DFT results

transition-state theory on HSE06-D3(BJ)//r2SCAN+rVV10 gives the reaction O-H* + RuCp2 → O-Ru(C5H5)* + CpH (RuCp2 = bis(cyclopentadienyl)ruthenium) on hydroxylated monoclinic HfO2(-111), with 2.3 terminal OH and 2.3 bridging OH per nm² (1.31 nm² cell, gas at 10 Pa) (remark: r2SCAN+rVV10 missed its lab check on sticking probabilities; an upper limit; the reference surface relaxed to a lower form) a lg(r_net / s⁻¹) per site, competing pathways excluded, T = 150 °C of -14.4, a lg(r_net / s⁻¹) per site, competing pathways excluded, T = 250 °C of -11.7, a lg(r_net / s⁻¹) per site, competing pathways excluded, T = 350 °C of -9.9 and a lg(r_net / s⁻¹) per site, competing pathways excluded, T = 450 °C of -8.5. transition-state theory on rev-vdW-DF2//r2SCAN+rVV10 predicts that tris(cyclopentadienyl)lanthanum adsorbed on a full inhibitor layer of (dimethylamino)trimethylsilane (bound by SiMe3(NMe2) + H* → SiC3H9* + C2H7N; 2.8 per nm²), less one molecule per cell, on amorphous SiO2 surface with an OH density of 4.1 nm⁻² (1.45 nm² cell) (remark: not checked against measurements; one patch of a glass that a learned potential made; the slab has a lower form; with estimated vibrations) has an Arrhenius desorption activation energy of the intact molecule at 250 °C of 0.72 eV, a common logarithm of k_des in s⁻¹ for the molecularly adsorbed species leaving intact at 150 °C of 8.9, a common logarithm of k_des in s⁻¹ for the molecularly adsorbed species leaving intact at 250 °C of 10.6 and a common logarithm of k_des in s⁻¹ for the molecularly adsorbed species leaving intact at 350 °C of 11.7. rev-vdW-DF2//r2SCAN+rVV10 predicts that the reaction Mo(cht)(CO)3 → Mo(cht)(CO)2* + CO* (and then CO leaves to the gas; Mo(cht)(CO)3 = tricarbonyl(cycloheptatriene)molybdenum) at a full inhibitor layer of ethanol (bound by EtOH → C2H5O* + ½ H2; 6.7 per nm²), less one molecule per cell, on clean TiN(100) surface (1.78 nm² cell) (remark: not checked against measurements; from a constrained structure, not a true saddle) has an apparent barrier (transition state vs. separated reactants) of 1.44 eV, a ΔE‡ (from the adsorbed state) of 1.97 eV and a ΔE_TS, inhibited minus uninhibited surface, each at its best site of 2.02 eV. transition-state theory on rev-vdW-DF2//r2SCAN+rVV10 gives the reaction [C6H6N]H* + Ru(EtCp)2 → [C6H6N]Ru(EtCp)* + EtCpH (Ru(EtCp)2 = bis(ethylcyclopentadienyl)ruthenium) at a full inhibitor layer of aniline (bound by aniline → C6H6N* + ½ H2; 4.0 per nm²) on Ru(0001) with a (2×2) overlayer of 0.25 ML O in hcp hollow sites (1.76 nm² cell, gas at 10 Pa) (remark: not checked against measurements; from a constrained structure, not a true saddle; the final products' energy is unknown; with estimated vibrations) a lg(r_net / s⁻¹) per site, competing pathways excluded, T = 150 °C of -56.3, a lg(r_net / s⁻¹) per site, competing pathways excluded, T = 250 °C of -45.6 and a lg(r_net / s⁻¹) per site, competing pathways excluded, T = 350 °C of -38.3. r2SCAN+rVV10 predicts that (tert-butyl)(dimethylamino)dimethylsilane adsorbed on clean W(110) surface (1.13 nm² cell) has a minimum N(molecule)–W(surface) distance of 2.48 Å, a percentage elongation of the most stretched Si-N bond of the adsorbate of 6 % and a net Bader charge of the adsorbed molecule of -0.09 e. transition-state theory on r2SCAN+rVV10 gives the reaction MoF6 → MoF5* + F* at a full inhibitor layer of aniline (bound by aniline → C6H6N* + ½ H2; 2.6 per nm²) on bare Mo(110) (1.54 nm² cell, gas at 10 Pa) (remark: not checked against measurements; each molecule is taken to wait as the bound ion; the adsorbed precursor is ionized, so this holds only at about one per cell; the inhibitors move aside, over an unknown barrier; the product can fall back, so it assumes a further step that takes 1 s; with estimated vibrations) a lg(r_net / s⁻¹) per site, competing pathways excluded, T = 250 °C of -2.0, a lg(r_net / s⁻¹) per site, competing pathways excluded, T = 400 °C of -1.7 and a lg(r_net / s⁻¹) per site, competing pathways excluded, T = 550 °C of -1.6. transition-state theory on optB88-vdW//r2SCAN+rVV10 gives HfCl4 adsorbed on a full inhibitor layer of aniline (bound by aniline → C6H6N* + H*; 3.6 per nm²), less one molecule per cell, on clean CoSi2(111) surface with Si-Co-Si trilayer termination (1.10 nm² cell) (remark: not checked against measurements; with estimated vibrations) an Arrhenius desorption activation energy of the intact molecule at 250 °C of 1.08 eV, a common logarithm of k_des in s⁻¹ for the molecularly adsorbed species leaving intact at 150 °C of 4.1, a common logarithm of k_des in s⁻¹ for the molecularly adsorbed species leaving intact at 250 °C of 6.6 and a common logarithm of k_des in s⁻¹ for the molecularly adsorbed species leaving intact at 350 °C of 8.2. transition-state theory on optB88-vdW//r2SCAN+rVV10 predicts that Si(NCO)4 adsorbed on a full inhibitor layer of butanethiol (bound by BuSH → C4H9S* + ½ H2; 6.1 per nm²), less one molecule per cell, on bare Cu(111) (1.48 nm² cell, gas at 10 Pa) (remark: not checked against measurements; with estimated vibrations) has a common logarithm of the fraction of sites occupied by the intact molecule at equilibrium at 250 °C, disregarding reactions of -5.5.